Calculated properties

[r2SCAN with HSE06 band edges] PbSb2O6-type CaSb2O6 (space group P-31m), O self-interstitial (O_i), in the growth that favours it most: formation energy with Fermi level at valence band top (charge +2) = 0.68 eV, formation energy with Fermi level at valence band top (charge +1) = 1.28 eV
[DFT-r2SCAN] junitoite (CaZn2Si2O7·H2O), at 300 K: four phonon percent of heat carrying phonons scattering = 5, tunnelling percent of conductivity = 8
[r2SCAN with HSE06 band edges] foordite (SnNb2O6), O vacancy (V_O), site 8f at 0.07 0.08 0.59, in the growth that favours it most (remark: further charges may be stable): formation energy with Fermi level at valence band top (charge +2) = -1.48 eV, formation energy with Fermi level at valence band top (charge +1) = 0.42 eV
[r2SCAN + SOC] rhombohedral YSc3Fe8 (space group R3m): magnetic anisotropy constant = 0.15 MJ/m³, magnetic anisotropy energy = 0.022 meV per magnetic atom, magnetic anisotropy field = 0.43 T, magnetic hardness parameter = 0.49, bound on the energy product = 160 kJ/m³
[DFT-r2SCAN] orthorhombic Pd2Ag2Au7 (space group Immm): field gradient's asymmetry (Ag) = 0.08
[r2SCAN + SOC] rhombohedral Sb2Se3, p-type transport (remark: The undoped crystal's own electrons and holes change the coefficient by 10 μV/K or more up to 10¹⁸ per cm³ at 300 K, up to 10¹⁹ at 600 K and up to 10²⁰ at 900 K, and the second set's often at heavier doping and lower temperature too. Those values hang on the gap, and on giving electrons and holes the same relaxation time. r2SCAN usually makes a gap too narrow. HSE06 gives these bands a gap of 0.19 eV): highest power factor over relaxation time (900 K) = 85 ×10¹⁰ W/(m K² s)
[DFT-r2SCAN] tetragonal LaIrPdSb2 (space group P4/nmm): field gradient Vzz (Ir) = -8.96 ×10²¹ V/m², field gradient's asymmetry (Ir) = 0.00
[DFT-r2SCAN] monoclinic Ni2Ir (space group C2/m): field gradient Vzz (Ir) = -5.03 ×10²¹ V/m², field gradient's asymmetry (Ir) = 0.69, quadrupole coupling size (Ir) = 99.3 MHz, highest NQR line (Ir) = 53.4 MHz
[r2SCAN+rVV10] monoclinic C2H3K2O5P (space group P21/c), at 300 K: median free path (heat carriers) = 8.0 nm, median lifetime (heat carriers) = 3.3 ps
[r2SCAN + SOC] tetragonal NbMn2Pt (space group P4/mmm): orbital moments (spins along c, Nb) = -0.028 μB, orbital moments (spins along c, Mn) = 0.033 μB, orbital moments (spins along a, Mn) = 0.022 μB
[DFT-r2SCAN] tetragonal Mg2IrCu (space group P4/mmm): field gradient Vzz (Ir) = 6.99 ×10²¹ V/m², field gradient's asymmetry (Ir) = 0.00
[r2SCAN+rVV10] P4/ncc Sr3SiO5(101)/P63mc InN(0001)A: interface dipole = -1.15 eV